{"compound": "ZnBe3Se4", "space_group": "P-43m, No. 215", "system": "+1% (110) biaxial strain", "method": "GFN1-xTB (tight binding)", "mean atomic volume [Å³ per atom]": 19.0}
{"compound": "Si3As4", "space_group": "P6_3/m, No. 176", "method": "r2SCAN+SOC", "mean atomic volume [Å³ per atom]": 24.8}